DFT results

[HSE06] WP2 [Cmc21], Ca substituting for W, 1 in 12: mean density of states in a window of roughly ±0.4 eV centred on E_F = 0.166 states/eV per atom